First-principles data

[r2SCAN] Sn2GeSi in I-42d: mean longitudinal optical phonon energy = 32 meV
[r2SCAN+U] La3VO6 in Cmc2_1, orthorhombic (remark: without LO-TO splitting): top zone-centre optical mode = 639 cm^-1
[r2SCAN] olivine-type CaYGaO4 in Pnma: static dielectric constant ε_0 = 10.6
[r2SCAN with spin–orbit coupling] orthorhombic Ga2Se3 in Imm2, orthorhombic, CB electrons: Seebeck coefficient at 600 K and a carrier concentration of 1e+18 cm⁻³ = -371 uV/K, Seebeck coefficient at 600 K and a carrier concentration of 1e+19 cm⁻³ = -192 uV/K, Seebeck coefficient at 600 K and a carrier concentration of 1e+20 cm⁻³ = -116 uV/K
[r2SCAN with spin–orbit coupling] Na2BO2(OH) in Pnma, orthorhombic, hole carriers: Seebeck coefficient at 300 K and a carrier concentration of 1e+18 cm⁻³ = 728 uV/K, Seebeck coefficient at 300 K and a carrier concentration of 1e+19 cm⁻³ = 530 uV/K, Seebeck coefficient at 300 K and a carrier concentration of 1e+20 cm⁻³ = 333 uV/K, Seebeck coefficient at 300 K and a carrier concentration of 1e+21 cm⁻³ = 150 uV/K
[r2SCAN] CsAg(NO3)2 in C2/m, monoclinic: specific heat at constant volume at 298 K = 0.460 kJ/(kg K)
[r2SCAN+U] ZnCr2O6 in C2/m, monoclinic: specific heat at constant volume at 298 K = 0.613 kJ/(kg K)
[r2SCAN+rVV10] ordered SiSe0.5S1.5 in Cm, monoclinic (remark: without LO-TO splitting): top zone-centre optical mode = 604 cm^-1
[r2SCAN with spin–orbit coupling] α-NdB3O6, CB electrons: maximum PF/τ at 300 K = 18 ×10¹⁰ W/(m K² s), maximum PF/τ at 600 K = 29 ×10¹⁰ W/(m K² s), maximum PF/τ at 900 K = 34 ×10¹⁰ W/(m K² s)
[r2SCAN] α-V3S (remark: without LO-TO splitting): top zone-centre optical mode = 458 cm^-1
[HSE06 with spin–orbit coupling] Cs2UO4 in I4/mmm, tetragonal, hole carriers: Seebeck coefficient at 300 K and a carrier concentration of 1e+18 cm⁻³ = 546 uV/K, Seebeck coefficient at 300 K and a carrier concentration of 1e+19 cm⁻³ = 350 uV/K, Seebeck coefficient at 300 K and a carrier concentration of 1e+20 cm⁻³ = 171 uV/K, Seebeck coefficient at 300 K and a carrier concentration of 1e+21 cm⁻³ = 77 uV/K
[r2SCAN+U] FeSbO4 in Cmmm, orthorhombic, at 600 kelvin: κ_L = 13 W/(m K), lattice thermal conductivity κ_pure of isotopically pure material = 13 W/(m K), κ_ph with boundary scattering for 100 nm grains = 9.2 W/(m K), phononic thermal diffusivity = 3.8 mm²/s, C_V per unit volume = 3.41 MJ/(m³ K), heat-capacity-weighted relative anharmonic linewidth (% of phonon frequency) = 2.3